Calculated properties

* O-transfer step from adsorbed OCFO to the Ir(100) surface, OCFO* → CFO* + O*: rev-vdW-DF2 (remark: not checked against measurements) energy of reaction with all species adsorbed separately 0.04 eV
* conversion of surface-bound CH<sub>3</sub>CH<sub>2</sub>I to surface-bound C<sub>2</sub>H<sub>5</sub> and one I adatom on Mo(110) with acac preadsorbed at an areal density of 2.3 nm⁻², 1.75 nm² cell, acac: acetylacetonate: optB88-vdW//rev-vdW-DF2 (remark: not checked against measurements; the layer rearranges into a higher form than its reference, and a lower one may exist; the layer has a lower arrangement that the search missed) energy of reaction with all species adsorbed separately -1.82 eV
* Si<sub>3</sub>H<sub>8</sub>* → SiH<sub>3</sub>SiH<sub>2</sub>* + SiH<sub>3</sub>* on Mo<sub>3</sub>Si(110) with Si termination and a N(CH<sub>3</sub>)<sub>2</sub> precoverage of 3.7 per nm², surface cell area 1.35 nm²: rev-vdW-DF2 (remark: not checked against measurements; the layer rearranges into a higher form than its reference, and a lower one may exist; an adsorbate has partly split; the search may have missed a lower arrangement of the layer) energy of reaction with all species adsorbed separately -0.76 eV
* surface reaction Si<sub>3</sub>H<sub>8</sub>(ads) → SiH<sub>3</sub>SiHSiH<sub>3</sub>(ads) + H(ads) on ScSi(010) with mixed Sc/Si termination (c < a < b): r²SCAN+rVV10//rev-vdW-DF2 (remark: not checked against measurements) energy of reaction with all species adsorbed separately -0.12 eV
* Langmuir–Hinshelwood step Al(CH<sub>3</sub>)<sub>2</sub>* + RhCl(CO)<sub>2</sub>* → Al(CH<sub>3</sub>)<sub>2</sub>Cl* + Rh(CO)<sub>2</sub>* on Rh(100): RPBE//rev-vdW-DF2 (remark: this method puts whole depositions too far uphill) energy of reaction with all species adsorbed separately -0.30 eV
* reaction (Cp)* → CHCHCHCHCH* on Si-terminated Mo5Si3(110): RPBE//rev-vdW-DF2 (remark: not checked against measurements) energy of reaction with all species adsorbed separately 0.00 eV
* the reaction CH3* → CH2* + H* on Si-terminated PtSi(011) (axes b < a < c) precovered with 3.8 CH3 per nm², 1.58 nm² cell: r²SCAN+rVV10//rev-vdW-DF2 (remark: not checked against measurements) energy of reaction with all species adsorbed separately 0.67 eV
* reaction Ta(CH3O)N* + H* → TaN* + CH3OH* on N-terminated ε-TaN(10-11): optB88-vdW//rev-vdW-DF2 (remark: this method puts whole depositions too far uphill) energy of reaction with all species adsorbed separately 1.85 eV